* Sr₂Zn(SeO₃)₃ (P1̄): r²SCAN VB1–VB2 splitting 0.13 eV
* CsCuZnTe₂ (Cmme): r2SCAN+rVV10 shifted to the HSE06 gap long-wavelength limit of the optical refractive index n_∞ 2.41, electronic part of the relative permittivity (ε_el) 5.83, n(589 nm) 2.60, zero-frequency electronic birefringence Δn(0) 0.133, birefringence at 589 nm 0.203, photon energy hν at the 1 per micron onset of direct absorption 2.73 eV